Calculated properties

LDA on r2SCAN+rVV10 geometries gives a free-standing (010) film of 6 cation layers cut from polar orthorhombic (Pca21) ZrO2 (polar axis c, 2×1 cell, bare, doped with 1 Ge for Zr per 54 Å² cell, dopants in the second cation layer) (remark: the same calculation in r2SCAN+rVV10 missed its lab check) a segregation energy from the film's middle (negative if favorable) of -0.383 eV per Ge.